First-principles data

rhombohedral indium gallium nitride (InGa5N6) (space group #146) was studied in HSE06@PBE, where its computed E_gap equals 2.59 eV. SrCaZrRuO6 (space group I-4) was studied in PBEsol, where its total magnetic moment per atom equals 0.20 Bohr magnetons per atom. Within SevenNet-l3i5 (machine-learned potential), monoclinic intermetallic Au3CuSn4 (space group #12) is found to have a volume of 22.7 Å3/atom. Within PBEsol, triclinic ordered Cd0.6Zn0.4S0.6Te0.1Se0.3 (space group #1) is found to have an E_form of -0.62 eV/atom. Within WC, cubic ordered GaSb0.75As0.25 (space group #215) is found to have a volume of 27.2 Å3/atom. O_{N} (site 1 of 2) in β-Si3N4 (1 out of 16) was studied in MACE-MPA-0 (machine-learned potential), where its substitutional energy equals -1.79 eV. Within r2SCAN, Ag_{Hg} in monoclinic mercury zinc telluride (Hg2ZnTe3) (space group #5) (1 out of 8) (remark: doubtful: it includes the strain energy of another functional's geometry) is found to have a substitutional energy of 0.54 eV. A two-dimensional structure of trigonal ZrPI (space group #156) (3L) was studied in PBE+D3(BJ) (remark: doubtful), where its work function equals 6.39 eV. A neutral Pb vacancy in PbSn (space group F-43m) (32-atom cell, Pb-rich) was studied in PET-MAD-S 1.6 (machine-learned potential), where its formation energy E_f equals 1.58 eV. Mo substituting for Hf in HfTa2C3 (space group I4/mmm) (1 in 5) was studied in WC (remark: doubtful: it includes the strain energy of another functional's geometry), where its substitutional energy equals 2.13 eV. Within PBE, the (11-20) rhombohedral ordered Sn0.25Si0.25Ge0.5 surface (space group #160) (slab thickness 6.2 Å, H-passivated) is found to have an electron affinity of 3.18 eV. Within PBEsol, neutral Va_{O} in rhombohedral Nb2CO (space group #166) (supercell of 28 atoms) is found to have an avg. 1NN radial relaxation around the defect (+ outward, − inward) of -0.170 Å and a maximum change in position of a host atom of 0.184 Å.